DFT results

At the r2SCAN level, Dy2InTe (P4/mmm) (remark: 4f moments left out) shows a largest atomic moment of 0.22 μB, a magnetisation of 0.00 T, a size of the spin polarisation at Fermi level of 0.00 % and a lead of parallel spins over the best other order of -11 meV per magnetic atom.